| Crystal | Symmetry | Case | Functional | Calculated bandgap [eV] |
|---|---|---|---|---|
| GaMnSn | I4mm | +1.5% biaxial (001) strain at constant perpendicular cell length | HISS | 0.00 |
| Hg3S5Zn2 | R3m | fixed Hg3Zn2Se5 cell | HSE06 | 0.76 |